Simulation summary

MgSc2Si2 (No. 127), Mn dopant on a Sc site (MnSc), 1 in 12 / PBEsol+DMFT / max. long-lived d moment (PM state): 3.468 μ_B / max. instantaneous d moment: 3.629 μ_B
Ni3O8Zn2 (No. 12), S dopant on an O site (SO) (next to 3 Ni), 12.5% S / PBEsol+DMFT / max. long-lived d moment (PM state): 0.954 μ_B / max. instantaneous d moment: 1.381 μ_B
As2C2MnTi3 (No. 156), neutral Mn on the As site (MnAs) (next to 6 Ti), 32-atom cell / PBEsol+DMFT / max. long-lived d moment (PM state): 3.601 μ_B / max. instantaneous d moment: 3.731 μ_B
ScIrCoIn (F-43m) / PBEsol+DMFT / max. long-lived d moment (PM state): 0.311 μ_B / max. instantaneous d moment: 1.462 μ_B / ratio of the quasiparticle effective mass to the band mass: 1.610
pentavanadium octasulfide (No. 12), Zn dopant on a vanadium site (Zn_V) (site 1 of 3), 1 in 10 / PBEsol+DMFT / max. long-lived d moment (PM state): 1.862 μ_B / max. instantaneous d moment: 2.346 μ_B
MgO4V2 (No. 141), Mn dopant on a vanadium site (Mn_V), 1 in 8 / PBEsol+DMFT (remark: not the ground state) / max. long-lived d moment (PM state): 4.660 μ_B / max. instantaneous d moment: 4.699 μ_B
Co5CrGa4 (No. 123) / PBEsol+DMFT / max. long-lived d moment (PM state): 1.825 μ_B / max. instantaneous d moment: 2.615 μ_B
L12-ordered CrPt3, Zr dopant on a Cr site (ZrCr), 1 in 8 / PBEsol+DMFT / max. long-lived d moment (PM state): 3.759 μ_B / max. instantaneous d moment: 3.948 μ_B
MnPdTe4, (010) surface slab, about 8 Å thick ({11-20} on the underlying hexagonal axes), with Fe for the outermost Mn / PBEsol+DMFT / max. long-lived d moment (PM state): 2.878 μ_B / max. instantaneous d moment: 3.162 μ_B
Fe2LaNP (No. 63), (100) surface, 3.7 Å film / PBEsol+DMFT / max. long-lived d moment (PM state): 0.725 μ_B / max. instantaneous d moment: 1.933 μ_B / ratio of the quasiparticle effective mass to the band mass: 1.749
FeH2O5P (No. 15), N dopant on an O site (NO) (next to 2 H), 10% N / PBEsol+DMFT (remark: not the ground state) / max. long-lived d moment (PM state): 4.420 μ_B / max. instantaneous d moment: 4.487 μ_B
stannite Cu2ZnGeSe4 (I-42m), Ru substituting for Cu, 1 in 8 / PBEsol+DMFT / max. long-lived d moment (PM state): 2.229 μ_B / max. instantaneous d moment: 2.440 μ_B
Fe3S4Tl2 (No. 72), Zn dopant on a Tl site (ZnTl), 25% Zn / PBEsol+DMFT / max. long-lived d moment (PM state): 1.039 μ_B / max. instantaneous d moment: 2.050 μ_B
iron disilicide, (110) surface slab, about 8 Å thick, with Mn for the outermost Fe / PBEsol+DMFT / max. long-lived d moment (PM state): 2.312 μ_B / max. instantaneous d moment: 2.787 μ_B
GaMnPd2 (No. 123) / PBEsol+DMFT / max. long-lived d moment (PM state): 3.868 μ_B / max. instantaneous d moment: 3.959 μ_B
Co2NiPd (No. 187), (11-20) surface, 3.8 Å film / PBEsol+DMFT / max. long-lived d moment (PM state): 1.717 μ_B / max. instantaneous d moment: 1.913 μ_B